Crystal  Space group  Case  Functional  Ionization energy [eV]  experiment
zinc-blende BAs (1 1 0)  -  13.5 Å thick film  DFT-PBE  5.0  -
wurtzite GaP  P63mc  (10-10) surface, 13.3 Å film  DFT (LDA)  5.4  GaP (F-43m): ionisation energy = 6 eV (approximate)
cotunnite (PbCl$_2$)  -  (0 1 0) slab, 4.5 Å thick film  DFT (LDA)  7.0  -
In2PSb  P3m1  (11-20) surface, 6.7 Å film  PBE+D3  5.0  -
beta-GaAlO3  C2/m  (100) surface, 17.7 Å film  DFT-PBE  6.8  -
PtPdS4  P2/m  sheet, 1 layer  DFT (LDA)  6.5  -
In$_2$GaAs$_3$ (1 0 0)  Imm2  8.4 Å thick film  HSEsol  5.4  -
BaLa$_2$HfO$_6$  -  film, in (001) orientation,, ~9 Å thick, indexed on the ordered crystal's axes, outermost La replaced by Sc  DFT-PBE  5.8  -